B2NP (R3m), +1.6% biaxial strain in the (11-20) plane / GGA-PBEsol / energy relative to the unstrained structure: 7.405 meV atom⁻¹ / average in-plane stress (σ_xx + σ_yy)/2 (tensile > 0): 8.349 GPa
BaHgAsF (P4/nmm) / SevenNet-l3i5+D3(BJ) (machine-learned potential) / G_Hill: 19.05 GPa / Hill Young's modulus E_H: 50.71 GPa / second-order elastic constant C11: 96.95 GPa / second-order elastic constant C12: 42.77 GPa / second-order elastic constant C13: 36.55 GPa / second-order elastic constant C33: 51.69 GPa